DFT results

## Ca4Cl5F3 (space group Pm)
PBEsol results
remark: doubtful: the cell and its end members may not have kept one structure
mixing enthalpy with respect to Pnma CaF2 and Pnma CaCl2: 31.22 meV atom⁻¹